{"compound": "rhombohedral Zr2In2Pb5C", "space_group": "No. 166", "method": "r2SCAN, from the optical spectrum", "plasma energy of the free electrons [eV]": 5.56}
{"compound": "V5BeB3P3", "space_group": "P3m1", "method": "r2SCAN", "phonon-limited resistivity at 300 K along the best direction in r2SCAN [μΩ cm]": 24.32, "ratio of the highest to the lowest resistivity by direction in r2SCAN": 1.21, "phonon-limited resistivity at 77 K by Ziman's formula in r2SCAN [μΩ cm]": 1.39, "rise of the phonon-limited resistivity with temperature at 300 K [% per K]": 0.454, "Drude lifetime of the electrons at 300 K in r2SCAN [fs]": 24.4, "plasma energy in r2SCAN [eV]": 2.79}
{"compound": "tetragonal Cs2HgPdCl6", "space_group": "No. 139", "method": "r2SCAN+rVV10", "density [g/cm³]": 4.52, "energy above competing phases [meV/atom]": -17, "cohesive energy [eV/atom]": 2.94}
{"compound": "monoclinic CsNaZnTe2", "space_group": "No. 15", "method": "r2SCAN+rVV10", "density [g/cm³]": 4.41, "energy above competing phases [meV/atom]": 24, "cohesive energy [eV/atom]": 2.68}
{"compound": "tetragonal CsNbN2", "space_group": "No. 122", "method": "DD-r2SCANH with spin-orbit coupling", "excess of the least direct gap over the band gap by DD-r2SCANH [eV]": 0.08}
{"compound": "NaMo6S8", "space_group": "R-3", "method": "r2SCAN", "spin polarisation of the current, negative for the minority spin [%]": 0.0, "lowest plasma frequency of any direction [eV]": 1.64, "highest plasma frequency of any direction [eV]": 2.07, "resistivity times mean free path [10⁻¹⁶ Ω m²]": 33.4, "resistivity times mean free path, along the best axis [10⁻¹⁶ Ω m²]": 25.9, "resistivity times mean free path, along the worst axis [10⁻¹⁶ Ω m²]": 39.1}
{"compound": "antiperovskite Ag3SBr", "method": "an independent-particle absorption spectrum (r2SCAN+rVV10, shifted to HSE06's gap)", "remark": "by direct transitions alone, 1.17 eV above the indirect gap", "photon energy at which absorption reaches 1 per μm [eV]": 3.22}
{"compound": "orthorhombic ordered Mg0.5Zn0.5O", "space_group": "No. 33", "method": "r2SCAN, averaged at 300 K", "mean hole mass [mₑ]": 3.87}